Compound, Symmetry, Case, Functional, Remark, Calculated electronic band gap [eV], experimental value
orthorhombic MnCoSi, -, "ε_biax = +3% in the (001) plane, all other strains zero", PBEsol, -, 0.00, -
OsHBr2Cl4, C2/m, -, LDA, doubtful: the gap is so narrow that the bands may be crossed or inverted, 0.09, -
ZnSnCl6 (zinc tin chloride), R-3, (0001)-plane biaxial strain: +3%, DSH, -, 4.04, -
Pb2CdS2Se, Imm2, -, optB86b-vdW, -, 0.42, -
CaIn2SiO6, Cc, (001)-plane biaxial strain: -1.2%, HSE06, -, 3.86, -
C2H8ClNOPb, P-1, -, GW (G0W0@PBEsol), -, 4.10, -
B8 AlP, -, "ε_biax = -2.25% in the (11-20) plane, all other strains zero", HSE06, -, 0.00, "unstrained AlP (zincblende, F-43m): band gap = 2.41 eV (298 K, indirect)"
ordered NbVSi2As1.5P0.5, I4mm, -, LDA, -, 0.00, -
Eu4Sb2O, I4/mmm, -, HSE06, -, 0.00, -
BaCuO2 (barium copper oxide), Cmmm, -, N12, -, 0.00, -
CaReF6, R-3m, -, PBEsol+SOC, -, 1.18, -
intermetallic MnFe8Pt3, P2/m, -, HSE06, not the ground state, 0.00, -
CsZn4Bi2As (cesium zinc bismuth arsenide), P4/mmm, -, AM05, -, 0.00, -
BaSnF6 (barium tin fluoride), Fm-3m, (111)-plane biaxial strain: +1.6%, B3LYP, -, 8.25, -
intermetallic Mn2FeAl5, Amm2, -, AM05, -, 0.00, -
SnGeTe3, P21/c, -, rev-vdW-DF2, -, 0.18, -